* peroxide defect (q = +2) formed by hole self-trapping in amorphous In-Zn oxide with In:Zn = 1:2, on atoms within a few Å of an O site at the top of the valence band, originally bonded to Zn at 1.87 Å, Zn at 1.90 Å, Zn at 1.92 Å, Fermi level at the conduction band minimum, against the perfect film: HSE06 (remark: a learned potential made the glass; not checked against measurements, and a related check on crystals missed; one site in one model) defect formation energy E^f[X^q] for q = +2 2.46 eV
* chlorine interstitial (Cl_i) in amorphous In-Zn oxide with In:Zn = 1:3, at a site where it rests at charge -1 as a chloride ion, with Cl bonded to Zn at 2.51 Å, Zn at 2.53 Å, In at 2.71 Å, Zn at 2.75 Å, Fermi level at the conduction band minimum, against ½Cl2: r2SCAN (remark: a learned potential made the glass; not checked against measurements; one site in one model) defect formation energy E^f[X^q] for q = -1 -0.44 eV
* CH3CC adsorbed on Si/Ti-terminated Ti5Si3(0001): RPBE//rev-vdW-DF2 (remark: the same calculation in rev-vdW-DF2 missed its lab check; its magnetic state may differ from rev-vdW-DF2's; the program warned about an electronic state) formation energy referenced to gas-phase CH₄ and H₂ 2.43 eV
* CH₂CCC adsorbed on the Co/Si-terminated CoSi(100) surface: rev-vdW-DF2 (remark: this method missed its lab check) formation energy referenced to gas-phase CH₄ and H₂ 5.68 eV
* interstitial N₂ in a-InGaZnO₄, at a site beside a void where it rests at charge 0 as an N2 molecule, with N bonded to no metal, and N bonded to no metal, Fermi level at the conduction band minimum, against N2 gas: HISS (remark: a learned potential made the glass; not checked against measurements; without dispersion; one site in one model; includes a lasting rearrangement of the glass) defect formation energy E^f[X^q] for q = 0 1.12 eV
* oxygen interstitial (O_i) in amorphous In-Ga oxide with In:Ga = 1:1, at a site where it rests at charge 0 as a peroxide ion, with O bonded to In at 2.24 Å, In at 2.39 Å, In at 2.63 Å, and O bonded to In at 2.13 Å, In at 2.17 Å, Ga at 2.34 Å, Fermi level at the conduction band minimum, against ½O2: r2SCAN (remark: a learned potential made the glass; not checked against measurements, and a related check on crystals missed; a single hole may be bound too weakly; one site in one model; a lower form of another sort isn't counted) defect formation energy E^f[X^q] for q = -1 0.12 eV
* NiCl adsorbate on NiSi₂(111), Si-terminated: r2SCAN+rVV10//rev-vdW-DF2 (remark: the same calculation in rev-vdW-DF2 missed its lab check) formation energy, ΔE_form, using solid Ni, HCl gas and H₂ gas as references -1.41 eV
* Al(CH₃CH(CH₂)CH₃)3Br adsorbed on the Al-terminated Al₃Ti(110) surface: optB88-vdW//rev-vdW-DF2 (remark: the same calculation in rev-vdW-DF2 missed its lab check) formation energy (reference phases: Al(s), HBr(g), CH₄(g), H₂(g)) 4.65 eV